First-principles data

formula	space group	system	theory	remark	result	lab value
Si	P21/m	(100) facet, H-terminated 14.2 Å slab	r2SCAN	doubtful: the cell isn't fully relaxed	calculated minimum direct band gap 1.071 eV	bulk Si (Fd-3m): smallest direct gap = 3.5 eV (single crystal, approximate)
Au3Mn	I4/mmm	(100) facet, 8.0 Å thick layer	HSE06	-	electron work function 4.62 eV	-